DFT results

diamond cubic silicon, H_i-In_Si pair, charge 0, C1 but nearly Cs symmetry, local vibrational mode: the highest of 2, mainly a stretch of Si-H; RPBE at r²SCAN's lattice (remark: rough, as the stretch pulls hard on its neighbours); harmonic wavenumber for a supercell of 64 lattice sites with single-k-point sampling: 2171 1/cm